Formula  Space group  System  Theory  Result
Rb$_6$O$_2$ClBr  Cmmm, no. 65  -  r2SCAN  Debye characteristic temperature from elastic data 167.2 K
Hf$_3$Mn$_2$Ag  P4/mmm, no. 123  at 10 GPa  SevenNet-l3i5 (machine-learned potential)  cell volume per atom 16 Å³ per atom
Ba$_2$Cu$_2$PAs  P-6m2, no. 187  -  OFR2  calculated E$_g$ 0.0 eV
Pt6In8Si  R-3  -  PET-MAD-S 1.6 (machine-learned potential)  bulk elastic modulus 113 GPa